First-principles data

rhombohedral DyNaS2 (space group R-3m) / DFT (r2SCAN) (remark: without LO-TO splitting) / highest zone-center phonon frequency: 281 cm⁻¹
orthorhombic MoZrGe (space group Pnma) / DFT (r2SCAN) (remark: without LO-TO splitting) / highest zone-center phonon frequency: 297 cm⁻¹
rhombohedral carbon (space group R-3m) / r2SCAN+rVV10 (remark: has imaginary modes; without LO-TO splitting) / highest zone-center phonon frequency: 1593 cm⁻¹ [expt.: C (diamond, Fd-3m): highest zone-centre phonon 1332.3 cm⁻¹ (Raman)]
monoclinic Mn5LaSr4O13 (space group Pm) / r2SCAN+U (remark: without LO-TO splitting) / highest zone-center phonon frequency: 668 cm⁻¹
rhombohedral BaN2H6Br2 (space group R-3m) / r2SCAN+rVV10 (remark: without LO-TO splitting) / highest zone-center phonon frequency: 3486 cm⁻¹
monoclinic Ba2Sc2B4O11 (space group C2/c) / DFT (r2SCAN) (remark: without LO-TO splitting) / highest zone-center phonon frequency: 1437 cm⁻¹
triclinic KNiH9C2O10 (space group P-1) / r2SCAN+U (remark: has imaginary modes; without LO-TO splitting) / highest zone-center phonon frequency: 3531 cm⁻¹
tetragonal ScInAs2O8 (space group I-4m2) / DFT (r2SCAN) (remark: without LO-TO splitting) / highest zone-center phonon frequency: 900 cm⁻¹